First-principles data

Crystal	Space group	System	Method	Remark	Closest separation of the Si atom pair [angstrom]
Ge₃Bi₁₂Si₂Te₁₉	No. 157	long dopant–dopant distance	r²SCAN+rVV10	doubtful: the cells may differ in a second way, such as a distortion that only some of them made, so their differences needn't come from the stated change	4.972
Au₂SiSb₅Se₆	No. 1	small pair separation	DFT (PBEsol)	-	3.530
Pd11SiIn4	C2	far pair	DFT (r2SCAN)	-	5.026
Ga₆Al₁₅Si₂P₁₉	No. 1	long dopant–dopant distance	DFT (r2SCAN)	-	6.785
W4SiSe7	Cm	far pair	r²SCAN+rVV10	-	4.651
La₈SiSb₅Bi₂	No. 122	long dopant–dopant distance	DFT (r2SCAN)	-	8.021
Ba₆Ni₂SiO₇	No. 1	pair in the middle configuration	hybrid DFT (HSE06)	-	2.177